DFT results

Ta2Nb3Fe (Cmmm)
functional: r2SCAN meta-GGA
θCW: 260 K

tetragonal Mo2CoRu (I4/mmm, No. 139)
functional: r2SCAN meta-GGA
θCW: 160 K
width of the magnon spectrum: 191 meV

orthorhombic Ti3AuAl2 (Cmmm, No. 65)
functional: r2SCAN meta-GGA
θCW: 296 K

rhombohedral Sr2FeRhO6 (R-3, No. 148)
functional: r2SCAN meta-GGA
θCW: -71 K